{"compound": "beryllonite (BeNaPO4)", "method": "B3LYP", "calculated energy gap [eV]": 7.76}